First-principles data

Within r2SCAN+rVV10 on r2SCAN geometries, one impact of a neutral 25 eV Kr atom on fluorinated monoclinic HfO2(-111), with 18.3 F per nm² (incident along the normal, aimed at a point 0.1 Å from the highest Hf atom, on a line that passes 0.54 Å from F 1.8 Å above the top and 0.10 Å from Hf at the top, slab at 0 K) (remark: not checked against measurements; one trajectory, not a mean) is found to have an E_final − E_initial (relaxed slab + outgoing species at rest vs. untouched slab + free projectile) of 1.25 eV.
Rh on Pb's site in galena (PbS) (Fm-3m) was studied in DD-RSH-CAM (remark: spin-orbit coupling matters here, and is left out; less sure for a partly filled d or f shell; a charge may not be stable; this method missed its lab check), where its charge-state transition level (0/-1) referenced to the VBM equals 0.53 eV and its charge-state transition level (0/-1) under the CBM equals 0.06 eV.
amorphous Ru72B28 with one added Zr atom (atom relaxed after insertion at the largest voids, unweighted mean over sites) was studied in PBEsol on r2SCAN geometries (remark: the same calculation in r2SCAN missed its lab check; a learned potential made the glass; some hops don't start from their lowest state; other atoms move most in some hops; single hops understate the barrier to diffusion), where its lowest single-hop migration barrier equals 2.11 eV.
N2H4 adsorbed on GaN(0001), with NH2 on three in four of the top Ga atoms and NH3 on the rest (coverage 0.95 per nm², intact) was studied in r2SCAN+rVV10 (remark: the slab has an unscreened polarization field), where its shortest hydrogen-to-acceptor distance, N-H···N, with the H from the adsorbate equals 2.37 Å, its largest change in N–H bond distance upon adsorption equals 0.006 Å and its largest change in N–N bond distance upon adsorption equals 0.000 Å.
an individual Pd adatom at the Al(111) B-step with triangular microfacets was studied in transition-state theory on PBEsol with r2SCAN+rVV10's prefactor (remark: the same calculation in r2SCAN+rVV10 missed its lab check on barriers; the adatom is metastable, as it's lower once it enters or rearranges the surface), where its per-path rate constant for hopping along the foot of the step at 25 °C equals 210 s⁻¹, its per-path rate constant for hopping along the foot of the step at 100 °C equals 22000 s⁻¹, its per-path rate constant for hopping along the foot of the step at 250 °C equals 4.4e+06 s⁻¹ and its per-path rate constant for hopping along the foot of the step at 400 °C equals 8.3e+07 s⁻¹.
Within RPBE on r2SCAN geometries, Be migration by the vacancy mechanism in TiN (Fm-3m) (on N's site, paired with a vacancy of N) (remark: the same calculation in r2SCAN missed its lab check) is found to have an extrinsic diffusion activation energy (fixed vacancy concentration) of 1.98 eV.
the reaction Zr(CH3CH(CH2)CH3)Cp2Cl* → Zr(CH3C(CH2)CH3)Cp2Cl* + H* on Al-terminated D023-ZrAl3(110) was studied in harmonic transition-state theory on RPBE//rev-vdW-DF2, where its log10 of the forward rate coefficient in s⁻¹ at 200 °C equals 1.4, its log10 of the forward rate coefficient in s⁻¹ at 300 °C equals 3.4, its log10 of the forward rate coefficient in s⁻¹ at 400 °C equals 4.9 and its log10(k_rev/s⁻¹) at 300 °C, per site at unit coverages equals 7.2.
Within rev-vdW-DF2, the band of the bend of CH bonded to two C (mixed with the C-C stretch of CH bonded to two C; the highest in wavenumber of 9 such; one mode per cell) at the reacting site after the step N-H* + SiPh(OMe)3 → N-SiPh(OMe)2* + MeOH on β-Si3N4(0001) with NH2 and NH coverages of 6.0 and 6.0 nm⁻² (cell covering 1.5 square nanometres) (remark: not checked against measurements; the product may have lower forms) is found to have an integrated IR absorption intensity per cell, polarised along the surface normal of 0.0 km/mol.
Within HSE06, Pt_Zr in monoclinic ZrO2 (charge -3, spin 1/2, about C1 symmetry, nucleus: O with 2 Zr at 1.98 to 2.09 Å and 1 Pt at 2.02 Å, 2.02 Å from the atom with the most spin) (remark: this charge is never the stable one) is found to have a p-orbital spin population in the atom's PAW sphere of 0.008 electrons.
the reaction Ru(acac)2(CO)2* → Ru(CH3C(O)CC(CH3)O)(acac)(CO)2* + H* on Al-terminated RuAl(100) precovered with 22.3 Ru per nm² (1.61 nm² cell, acac: acetylacetonate) was studied in RPBE//rev-vdW-DF2 (remark: the program warned about an electronic state; the search may have missed a lower arrangement of the layer; the clean surface was searched harder than the layer; it binds differently on the clean surface), where its ΔΔE_TS (covered − clean, each vs. gas phase) equals -0.27 eV.
Within LAK with a full core hole on r2SCAN geometries, an O atom (of a hydroxyl; neighbours Ga at 1.94 Å (which has 5 O), Ga at 1.95 Å (5 O); H at 0.969 Å; 0.97 Å from the defect) at interstitial H (charge +1; as a hydroxyl; nearest metals Ga at 2.5 Å, Ga at 2.6 Å, Ga at 2.6 Å, Ga at 3.1 Å and Ga at 3.2 Å) in amorphous phase of In-Ga-Zn-O with 1:4:1 cation stoichiometry (broadened by 1 eV, energy scale aligned to the experimental peak of ZnO) (remark: not checked against measurements; a learned potential made the glass) is found to have an oxygen K-edge photoabsorption cross section at peak 1 of 3 of 1.36 Mb, a cross section at the 2nd of 3 maxima in the O K-edge NEXAFS of 0.85 Mb and an O K-edge XANES intensity at the top of peak 3 of 3 (as a cross section) of 0.62 Mb.
the gas-phase dissociative ionization e⁻ + SnHEt3 → SnEt3 + H⁺ + 2 e⁻ was studied in CCSD(T)//ωB97X-D3(BJ) (remark: not checked against measurements), where its thermodynamic threshold (T = 0 K) equals 16.83 eV.
the gas-phase dissociative electron attachment e⁻ + AlCl(NMe2)2 → Al(NMe2)2⁻ + Cl was studied in CCSD(T)//ωB97X-D3(BJ) (remark: not checked against measurements), where its thermodynamic threshold (T = 0 K) equals 4.02 eV.
Pt adatom on monolayer MoS2, biaxial tensile strain ε = 1.5%, single-adatom limit was studied in r2SCAN+rVV10, where its shortest distance to an S atom at the most stable adsorption site equals 2.29 Å, its vertical distance above the outermost atom of the clean surface, at the minimum-energy site equals 1.19 Å, its Bader charge at the preferred adsorption site equals 0.09 e and its size of the adatom's Hirshfeld spin moment at its lowest-energy binding site equals 0.00 μB.
Within r2SCAN+rVV10, Sb_5/c-TaN(100) (clean surface, distorted cubic substrate) (lowest-energy structure found, unreacted with the surface) (remark: this method missed its lab check; a larger cell may hold a lower, longer shape; the slab's magnetism may be an artefact; a soft, vacancy-free slab, unlike the real crystal) is found to have an energy gain per atom on clustering of isolated adatoms (positive if clustering is favourable) of 0.33 eV and a single-atom removal energy, referenced to an isolated adatom on the surface of 0.12 eV.
the reaction Al(Me-amd)I* → AlI* + Me-amd* on Al-terminated Ni2Al3(10-11) (Me-amd: N,N'-dimethylacetamidinate) was studied in rev-vdW-DF2 (remark: this method missed its lab check), where its forward barrier E_a,fwd, referenced to the adsorbed reactant equals 0.73 eV.